Simulation summary

According to WC, Cs3Cl2Br in Immm has an enthalpy of formation of -2.2 eV per atom.
According to DFT-PBEsol, rhombohedral MgCdTe2 in R3m, #160 has an enthalpy of formation of -0.6 eV per atom.
At the DFT (LDA) level, tetragonal Ta3SbSe10 in P4mm, #99 (remark: doubtful: it includes the strain energy of another functional's geometry) shows an enthalpy of formation of 0.0 eV per atom.
According to revPBE, rhombohedral CaHfH6 in R-3m, #166 (remark: doubtful: it includes the strain energy of another functional's geometry) has an enthalpy of formation of -0.2 eV per atom.
According to PBE+U, monoclinic LiAg2CrF6 in P21/c, #14 has an enthalpy of formation of -2.4 eV per atom.
According to rev-vdW-DF2, monoclinic Sn3Pb3SeS2Te3 in Cm, #8 (remark: doubtful: it includes the strain energy of another functional's geometry) has an enthalpy of formation of -0.5 eV per atom.
At the DFT-PBE level, monoclinic Sn2Sc2SeTe4 in Cm, #8 shows an enthalpy of formation of -0.8 eV per atom.
At the revPBE level, zinc-blende SiGe in F-43m shows an enthalpy of formation of 0.0 eV per atom.
At the DFT-PBE level, rhombohedral CaMgPI in R3m, #160 shows an enthalpy of formation of -1.2 eV per atom.
At the DFT-PBEsol level, FeCo3Pd2 in P3m1 shows an enthalpy of formation of 0.1 eV per atom.
At the rev-vdW-DF2 level, hexagonal SnTaTe4 in P-6m2, #187 shows an enthalpy of formation of -0.1 eV per atom.
At the AM05 level, orthorhombic ZrTa7Si8 in Amm2, #38 (remark: doubtful: it includes the strain energy of another functional's geometry) shows an enthalpy of formation of -0.4 eV per atom.
At the DFT (LDA) level, GaAlN2 in P3m1 (P3m1 order with 33% unlike pairs) (remark: doubtful: it includes the strain energy of another functional's geometry) shows an enthalpy of formation of -1.3 eV per atom.
According to DFT-PBEsol, Fe2Co2Pd in R3m (remark: doubtful: two programs disagree under PBEsol) has an enthalpy of formation of 0.1 eV per atom.
At the SevenNet-l3i5 (machine-learned potential) level, tetragonal CoPt2Cu in I-4m2, #119 shows an enthalpy of formation of -0.1 eV per atom.
At the DFT (LDA) level, monoclinic CoAuSb4 in C2/m, #12 (remark: doubtful: it includes the strain energy of another functional's geometry) shows an enthalpy of formation of 0.1 eV per atom.
At the PET-OMat-S (machine-learned potential) level, monoclinic Co2Pd2SiGe in Pm, #6 shows an enthalpy of formation of -0.4 eV per atom.
At the DFT-PBE level, rock salt VH shows an enthalpy of formation of -0.2 eV per atom.
At the r2SCAN+D4 level, 3C-SiC in F-43m (remark: doubtful: it includes the strain energy of another functional's geometry) shows an enthalpy of formation of -0.4 eV per atom. As measured, it has a formation enthalpy of -65.3 kJ/mol, or -0.338 eV/atom (cubic, beta, 298.15 K).
According to DFT-PBEsol, orthorhombic Hf2ZrO6 in Immm, #71 (remark: doubtful: it includes the strain energy of another functional's geometry) has an enthalpy of formation of -3.5 eV per atom.
At the DFT (r2SCAN) level, trigonal MoZr2N3 in P-3m1, #164 (remark: doubtful: it includes the strain energy of another functional's geometry) shows an enthalpy of formation of -1.4 eV per atom.
According to DFT-PBEsol, tetragonal CdSnSeTe in P4/mmm, #123 (remark: doubtful: it includes the strain energy of another functional's geometry) has an enthalpy of formation of -0.3 eV per atom.
At the DFT-PBE level, MoCoGe in P-62m shows an enthalpy of formation of -0.1 eV per atom.
At the DFT-PBE level, cubic ZnS shows an enthalpy of formation of -0.8 eV per atom. In the lab, ZnS (F-43m) shows a formation enthalpy of -49.2 kcal/mol (zinc blende, 298 K).
At the DFT-PBE level, γ-WO3 shows an enthalpy of formation of -2.2 eV per atom. As measured, WO3 (P21/c) has a formation enthalpy of -840 kJ/mol (yellow, 298 K).
According to PET-MAD-S 1.6 (machine-learned potential), orthorhombic Pb2SnS4 in Ama2, #40 has an enthalpy of formation of -0.6 eV per atom.
According to SevenNet-0 (machine-learned potential), trigonal HfZrSiO6 in P3m1, #156 has an enthalpy of formation of -2.8 eV per atom.
According to DFT (LDA), tetragonal Sn2SrCaNb4O12 in I4/mmm, #139 has an enthalpy of formation of -2.7 eV per atom.
At the DFT-PBE level, hexagonal Ni6GeSi2 in P-62m, #189 (remark: doubtful: it includes the strain energy of another functional's geometry) shows an enthalpy of formation of -0.4 eV per atom.
At the PET-OMAD-S (machine-learned potential) level, trigonal Sn2SSeTe2 in P3m1, #156 (remark: doubtful: it includes the strain energy of another functional's geometry) shows an enthalpy of formation of -0.1 eV per atom.
At the DFT-PBEsol level, tetragonal MnCoNi6 in P4/mmm, #123 (remark: doubtful: it includes the strain energy of another functional's geometry) shows an enthalpy of formation of 0.0 eV per atom.
According to DFT-PBEsol, monoclinic VW3CN3 in Cm, #8 has an enthalpy of formation of -0.4 eV per atom.